Calculated properties

When an O atom (bonded to 4 In at 2.17 to 2.31 Å) in amorphous-phase In2O3 (defect-free, quenched sample 6) is calculated with HSE06 on r²SCAN geometries (remark: such values missed their lab check; a learned potential made the glass), the nuclear quadrupole coupling constant C_Q of ¹⁷O is -1.93 MHz.

When HF2⁻-mediated Sc–N bond scission in the ScN model cluster Sc(OH)F(H2O)-NHSc(OH)2(H2O) in water (3 further explicit waters, etchant at 1 mol/L, a path on which the metal first binds the new group) is calculated with LC-ωPBE-D3(BJ)/SMD//B3LYP-D4 (remark: this method missed its lab check; the metal has fewer neighbors than in many solids, so may react far more easily than its film; the metal may hold too few waters; ωB97M-V's barriers on metals are below measured ones; forms with a further bridge, which can be much lower, were left out), the Gibbs free energy barrier at 25 °C (largest rise from the reactants or any preceding minimum) is 48.7 kJ mol⁻¹ and the log₁₀(k_TST/s⁻¹) per bond (25 °C, [etchant] = 1 M) is 4.3.